Formula	Method	Valence offset (film less substrate) [eV]	Conduction offset (film less substrate) [eV]
Fm-3m NaCl(100) on Cmcm BaZnOS(010)	r2SCAN+rVV10 with HSE06 band edges	-2.82	0.492
cubic CaO(100) on tetragonal LaOF(100)	r2SCAN+rVV10 with HSE06 band edges	0.579	-0.503